DFT results

r2SCAN+rVV10 gives single N adatom on a freestanding 1T-ZrSe2 monolayer a q at EF = E_VBM + Eg/2 of 0.00 e. rev-vdW-DF2 gives substitutional Lu on the W site in freestanding 2H-WSe2 monolayer (remark: a further charge may be stable) a q at EF = E_VBM + Eg/2 of -1 e. DFT-HSE06 gives silver replacing titanium in rhombohedral Pb2ZrTiO6 (space group R3m) (with the pure elements as reservoirs) (remark: a hybrid suits this metal reservoir poorly; not checked against measurements) a lowest-formation-energy charge state at midgap of -3 e, an E_f(q = 0, EF = E_VBM) of 12.57 eV, an E_f(q = -1, EF = E_VBM) of 12.99 eV, an E_f(q = -2, EF = E_VBM) of 14.07 eV and an E_f(q = -3, EF = E_VBM) of 15.35 eV.